First-principles data

formula & space group & case & theory & remark & result \\
\hline
diamond cubic Si & Fd-3m & Sn on Si's site next to interstitial F, net spin 0 μB at charge +1 and 1 μB at charge 0, in a metastable form at charge +1 & HISS & it has rearranged away from the named sites; one charge is never the lowest (negative U); the pair isn't bound at some charges & mass-weighted atomic displacement between the relaxed +1 and 0 charge states 2.76 amu^½ Å; maximum displacement of any atom between the q = +1 and q = 0 geometries 0.28 Å \\
low quartz (SiO$_2$) & - & silicon-site phosphorus paired with silicon-site phosphorus, N↑ − N↓ equivalent to 1 μB at q = -1 and 0 μB at q = -2, higher-lying local minimum at q = -2 & HSE06 & one charge is never the lowest (negative U); it has rearranged away from the named sites & mass-weighted atomic displacement between the relaxed -1 and -2 charge states 9.10 amu^½ Å; maximum displacement of any atom between the q = -1 and q = -2 geometries 0.99 Å \\
monoclinic HfO2 & P21/c & interstitial W, net spin 0 μB at charge +4 and 1 μB at charge +3 & HSE06 & the spin is unsure; an unsure charge correction & mass-weighted atomic displacement between the relaxed +4 and +3 charge states 2.39 amu^½ Å; maximum displacement of any atom between the q = +4 and q = +3 geometries 0.14 Å \\
oxygen interstitial near the interface between orthorhombic Hf$_{0.5}$Zr$_{0.5}$O$_2$(100) and amorphous Al$_2$O$_3$ & - & distance to interface 1 = 2.4 Å, in a-Al$_2$O$_3$, CN(Al) = 4 at q = 0, CN(Al) = 3 at q = -2 & HSE06 & one site in one model; a metastable level; not converged with the cell's size; this method missed its lab check; includes rebonding & ΔQ between the relaxed geometries of charge states 0 and -1 6.8 amu^½ Å \\
O vacancy near the a-Al$_2$O$_3$/c-In$_2$O$_3$(001) (bixbyite) interface & - & 0.0 Å from interface 2 in a-Al$_2$O$_3$, coordinated by 2 Al and 2 In & HSE06 & one site in one model; one charge is only metastable; the defect moves or rebonds away from this site; includes a wider rearrangement of the stack; not converged with the cell's size; a lower structure may be missing; this method missed its lab check; includes rebonding & ΔQ between the relaxed geometries of charge states +2 and 0 21.3 amu^½ Å \\
zinc-blende GaAs & - & interstitial platinum, N↑ − N↓ equivalent to 1 μB at q = +1 and 0 μB at q = 0 & HISS & - & mass-weighted atomic displacement between the relaxed +1 and 0 charge states 5.51 amu^½ Å; maximum displacement of any atom between the q = +1 and q = 0 geometries 0.30 Å \\
beta-Ga$_2$O$_3$ & C2/m, no. 12 & oxygen-site nitrogen paired with interstitial hydrogen, O site type: 3 × Ga at mean 1.91 Å, spin polarization 1 μB at q = +3 and 0 μB at q = +2, metastable minimum used for q = +2 & HSE06 & the pair isn't bound at some charges & mass-weighted atomic displacement between the relaxed +3 and +2 charge states 4.15 amu^½ Å; maximum displacement of any atom between the q = +3 and q = +2 geometries 0.41 Å \\
4H-SiC & - & silicon-site arsenic paired with carbon-site chlorine, Si at the h site, C at the k site, total moment 0 μB for q = +2 and 1 μB for q = +1, metastable geometry for q = +1 & HISS & - & mass-weighted atomic displacement between the relaxed +2 and +1 charge states 1.67 amu^½ Å; maximum displacement of any atom between the q = +2 and q = +1 geometries 0.29 Å \\
rock-salt MgO & - & magnesium-site cobalt, N↑ − N↓ equivalent to 3 μB at q = 0 and 2 μB at q = -1 & DD-r²SCAN & - & mass-weighted atomic displacement between the relaxed 0 and -1 charge states 1.15 amu^½ Å; maximum displacement of any atom between the q = 0 and q = -1 geometries 0.09 Å \\
zinc-blende InP & - & indium-site silver, N↑ − N↓ equivalent to 2 μB at q = 0 and 1 μB at q = -1 & HISS & - & mass-weighted atomic displacement between the relaxed 0 and -1 charge states 2.56 amu^½ Å; maximum displacement of any atom between the q = 0 and q = -1 geometries 0.07 Å \\
interstitial H near the interface of SiO2 on relaxed Si0.25Ge0.75(001) & - & d = 1.0 Å into a-SiO$_2$ (interface 2), coordination 1 Ge + 1 Si for charge +1 and 1 Si for charge -1 & HSE06 & one site in one model; its depth differs with its charge; this method missed its lab check; includes rebonding & ΔQ between the relaxed geometries of charge states +1 and -1 11.3 amu^½ Å \\
As vacancy near the interface of pseudomorphic In$_{0.5}$Al$_{0.5}$As on In$_{0.5}$Ga$_{0.5}$As(001) & - & d$_{int}$ = 5.1 Å in In$_{0.5}$Al$_{0.5}$As (interface #1), 1NN shell: 2 Al, 2 In & HSE06 & one site in one model; one charge is only metastable; the defect moves or rebonds away from this site; not converged with the cell's size; this method missed its lab check; includes rebonding & ΔQ between the relaxed geometries of charge states -1 and -3 19.0 amu^½ Å \\
interstitial carbon near the 4H-SiC(0001)/Al$_2$O$_3$ interface & - & depth 4.0 Å in the amorphous Al$_2$O$_3$ from interface 2 with the C-face (000$\bar{1}$) 4H-SiC, bonds to 1 Al and 2 O when charged +2, to 5 Al when charged -4 & HSE06 & one site in one model; the glass itself may hold the carrier; includes a wider rearrangement of the stack; its depth differs with its charge; this method missed its lab check; includes rebonding & ΔQ between the relaxed geometries of charge states 0 and -3 26.8 amu^½ Å \\
zincite (ZnO) & - & zinc-site copper paired with an oxygen-site vacancy, N↑ − N↓ equivalent to 1 μB at q = +2 and 0 μB at q = +1 & HSE06 & - & mass-weighted atomic displacement between the relaxed +2 and +1 charge states 2.62 amu^½ Å; maximum displacement of any atom between the q = +2 and q = +1 geometries 0.22 Å \\
h-BN & P63/mmc & C on N's site, net spin 1 μB at charge 0 and 0 μB at charge -1 & r²SCAN & - & mass-weighted atomic displacement between the relaxed 0 and -1 charge states 0.40 amu^½ Å; maximum displacement of any atom between the q = 0 and q = -1 geometries 0.05 Å \\
cubic Y$_2$O$_3$ & - & interstitial hydrogen, N↑ − N↓ equivalent to 1 μB at q = 0 and 0 μB at q = -1, higher-lying local minimum at q = 0 & HISS & one charge is never the lowest (negative U) & mass-weighted atomic displacement between the relaxed 0 and -1 charge states 3.14 amu^½ Å; maximum displacement of any atom between the q = 0 and q = -1 geometries 0.18 Å \\
interstitial H in the Al$_2$O$_3$/Ge(001) interface region & - & 0.3 Å into the Ge from interface 2, the lower (001) face of Ge against Al2O3, bonded to 1 O at charge +1, bonded to 1 O at charge -1 & HSE06 & one site in one model; the H stays a proton, with its electrons on the stack's own atoms; its depth differs with its charge; this method missed its lab check; includes rebonding & ΔQ between the relaxed geometries of charge states +1 and -1 14.9 amu^½ Å \\
zinc-blende Si$_{0.5}$Ge$_{0.5}$ & - & silicon-site iridium, ordered alloy, total magnetic moment 0 μB for q = +1 and 1 μB for q = 0 & DD-r²SCAN & - & mass-weighted atomic displacement between the relaxed +1 and 0 charge states 2.33 amu^½ Å; maximum displacement of any atom between the q = +1 and q = 0 geometries 0.10 Å \\
rutile GeO2 & P42/mnm & N on O's site, net spin 0 μB at charge +5 and 1 μB at charge +4, in a metastable form at charge +4 & r²SCAN & it has rearranged away from the named sites; the same atoms are lower as another defect; an unsure charge correction & mass-weighted atomic displacement between the relaxed +5 and +4 charge states 2.24 amu^½ Å; maximum displacement of any atom between the q = +5 and q = +4 geometries 0.21 Å \\
HfSiO$_4$ & I4$_1$/amd, no. 141 & hafnium-site iron, N↑ − N↓ equivalent to 5 μB at q = -1 and 4 μB at q = -2 & r²SCAN & - & mass-weighted atomic displacement between the relaxed -1 and -2 charge states 1.39 amu^½ Å; maximum displacement of any atom between the q = -1 and q = -2 geometries 0.08 Å \\
interstitial C near the interface of HfO2/SiO2 on Si(001) (model 2) & - & 0.1 Å into the amorphous SiO2 from interface 3, the second interface of SiO2 with HfO2, bonded to 2 O + 1 Si at charge +2, bonded to 1 Hf + 1 O + 1 Si at charge -1 & HSE06 & one site in one model; a metastable level; includes a wider rearrangement of the stack; not converged with the cell's size; this method missed its lab check & ΔQ between the relaxed geometries of charge states +2 and +1 4.7 amu^½ Å \\
wurtzite AlN & P63mc & Re on Al's site, net spin 1 μB at charge -1 and 0 μB at charge -2, in a metastable form at charge -1 & DD-r²SCAN & a lower electronic state was found & mass-weighted atomic displacement between the relaxed -1 and -2 charge states 3.43 amu^½ Å; maximum displacement of any atom between the q = -1 and q = -2 geometries 0.23 Å \\
monoclinic ZrO$_2$ & P2$_1$/c, no. 14 & zirconium-site copper, N↑ − N↓ equivalent to 1 μB at q = -2 and 0 μB at q = -3 & DD-r²SCAN & - & mass-weighted atomic displacement between the relaxed -2 and -3 charge states 2.33 amu^½ Å; maximum displacement of any atom between the q = -2 and q = -3 geometries 0.28 Å \\
alpha-Al$_2$O$_3$ & R$\bar{3}$c, no. 167 & aluminum-site carbon, N↑ − N↓ equivalent to 1 μB at q = 0 and 0 μB at q = -1 & HSE06 & it has rearranged away from the named sites & mass-weighted atomic displacement between the relaxed 0 and -1 charge states 2.53 amu^½ Å; maximum displacement of any atom between the q = 0 and q = -1 geometries 0.34 Å \\